triclinic AgAl3Cu3 (P1, triclinic) by PBEsol → mean density of states in a window of roughly ±0.4 eV centred on E_F 0.288 states/eV per atom, VRH shear modulus G 42.20 GPa, polycrystalline Young's modulus (Hill) 113.6 GPa, max. Γ phonon freq. (computed cell) 344.9 cm⁻¹, ΔH_mix relative to Ag4Al3 (R3) and Cu4Al3 (R3) 22.50 meV per atom, isotropic Poisson ratio (VRH) 0.346